| compound | symmetry | method | remark | result |
|---|---|---|---|---|
| SrPd$_{2}$GaSn | P4/nmm, tetragonal | r2SCAN | - | plasma frequency 4.80 eV; √⟨v_F²⟩ 5.78 ×10⁵ m/s; resistivity–mean free path product (ρλ) 13.0 ×10⁻¹⁶ Ω m²; minimum unscreened plasma frequency 3.99 eV; Drude plasma energy (maximum over directions) 5.16 eV; resistivity–mean free path product along the best axis 11.0 ×10⁻¹⁶ Ω m² |
| C28H20Cl6FeN4 | P-1 | r2SCAN+rVV10 shifted to the HSE06 gap | - | n(0) 1.86; clamped-ion dielectric permittivity ε(∞) 3.46; index of refraction n for 589 nm light 1.93; long-wavelength birefringence 0.403; birefringence Δn at 589 nm 0.490; Abbe no. 14 |
| PrCu3Ru4O12 | Im-3 | HSE06 | 4f levels left out | calculated E$_{g}$ (one spin channel) 2.71 eV |
| W$_{3}$MoCr$_{4}$ | P4/mmm, tetragonal | r2SCAN | - | bulk elastic modulus 278 GPa |
| FeCo2Ni | Cmme | r2SCAN | - | heat of formation -0.04 eV per atom |
| RbMoH$_{2}$Cl$_{8}$ | P$\bar{1}$, triclinic | r2SCAN+U+rVV10 shifted to the HSE06 gap | - | refractive index at 589 nm for light polarized at 39° to a 2.17; refractive index at 589 nm at 28° to the c axis 2.29; index of refraction at 23° to the b-axis for a wavelength of 589 nm 2.47 |
| Zr$_{2}$ON$_{2}$ | P1, triclinic | r2SCAN | - | Zr 4d electron count per atom (filled states) 1.9; occupied Zr 4d band center relative to the valence band maximum -3.04 eV; O 2p electron count per atom (filled states) 4.9; occupied O 2p band center relative to the valence band maximum -3.79 eV; N 2p electron count per atom (filled states) 4.2; occupied N 2p band center relative to the valence band maximum -1.95 eV |
| Na$_{3}$YBr$_{6}$ (sodium yttrium bromide) | P2$_{1}$/c, monoclinic | r2SCAN+SOC | - | magnitude of the valence-band spin splitting 0.00 meV; coefficient α of the SOC-induced valence-band spin splitting 0.00 eV Å; conduction band spin-splitting energy 0.00 meV; spin-splitting coefficient α for conduction electrons 0.00 eV Å |
| Y4Ni3Ru | P4/mmm | r2SCAN | - | Re ε$_{r}$ at 633 nm wavelength -2.7; ε$_{2}$ at 633 nm 12 |
| Y$_{3}$Ru$_{2}$Ga$_{9}$ | Immm, orthorhombic | r2SCAN | - | reflectance at a wavelength of 450 nm 52 %; reflectance at a wavelength of 550 nm 55 %; reflectance at a wavelength of 633 nm 55 %; reflectance at a wavelength of 650 nm 54 % |
| Rb$_{2}$PtH$_{4}$ | P4$_{2}$/mnm, tetragonal | r2SCAN | - | shear elastic modulus 7.0 GPa; elastic modulus 18.4 GPa; Poisson's ratio ν 0.31; calculated density 4.24 g/cm3; bulk modulus (K) 15.6 GPa; universal elastic anisotropy (A$_{U}$) 0.09 |
| La$_{3}$Ta$_{2}$As$_{2}$N$_{4}$ | I4/mmm, tetragonal | r2SCAN | - | L* (CIELAB colour) 69; CIE 1976 a* coordinate 2; yellowness (b*) 3; chroma in the CIE L*a*b* colour space 4 |
| YPS | Pnma, orthorhombic | r2SCAN | - | electron effective mass along a 0.13 m0; conduction-band effective mass along b 0.57 m0; conduction-band effective mass along c 28 m0 |
| NaYZrS$_{4}$ | P2/m, monoclinic | r2SCAN shifted to the HSE06 gap | - | refractive index at 589 nm at 28° to the c axis 2.39; refractive index along the b axis at 589 nm 2.76; refractive index at 589 nm for light polarized at 10° to a 2.83 |
| Cu$_{6}$SnO$_{8}$ | Fm$\bar{3}$m, cubic | r2SCAN shifted to the HSE06 gap | - | n(0) 2.30; clamped-ion dielectric permittivity ε(∞) 5.29; index of refraction n for 589 nm light 2.53; photon energy at which the direct absorption coefficient reaches 1 μm⁻¹ 2.49 eV; calculated absorption threshold measured from the band-gap energy 0.00 eV; photon energy at which the direct absorption coefficient reaches 10 μm⁻¹ 2.86 eV |
| Na$_{4}$TaNb$_{3}$N$_{8}$ | R$\bar{3}$m, rhombohedral | HSE06 | - | calculated VBM–CBM gap 1.94 eV |